Simulation summary

Compound, Symmetry, System, Method, Remark, Result
In5N3As2, "R3m, rhombohedral", -, DFT-PBEsol, -, volume 20 Å³/atom
MnPdPtO6, "P-31m, trigonal", -, DFT-r2SCAN, not the ground state; doubtful: it includes the strain energy of another functional's geometry, energy relative to the P312 order 8.165 meV/atom
YRu3AlSn, "P63/mmc, hexagonal", biaxially strained by +2.4% in the (0001) plane, DFT-r2SCAN, -, lattice constant a 5.716 Å; lattice constant c 7.939 Å; density 7.950 g/cm³; mean distance to the nearest neighbour 2.701 Å; shortest distance from Y to its first shell of neighbours 3.300 Å; longest distance from Y to its first shell of neighbours 3.480 Å
SrCrFeP2, I-4m2, -, MS-PBEl, -, formation energy -0.7 eV/atom